Computed values

Crystal & Space group & Functional & Remark & ΔE$_{mix}$ vs. Cmcm MgTi$_{2}$O$_{5}$ and Cmcm MgSn$_{2}$O$_{5}$ [meV per atom] \\
\hline
SnTiMgO$_{5}$ & Cmc2$_{1}$, #36 & r2SCAN & doubtful: it includes the strain energy of another functional's geometry & 25.73 \\